When tetrakis(tert-butoxo)hafnium adsorbed on (-111) facet of monoclinic HfO$_{2}$ bearing 2.3 terminal and 6.9 bridging chlorine atoms per square nanometer (10 Pa gas pressure, 1.31 nm² cell) is calculated with transition-state theory on optB88-vdW//r2SCAN+rVV10 (remark: not checked against measurements; includes the strain of a crowded layer), the common logarithm of the fraction of sites occupied by the intact molecule at equilibrium at 250 °C, disregarding reactions is -3.7.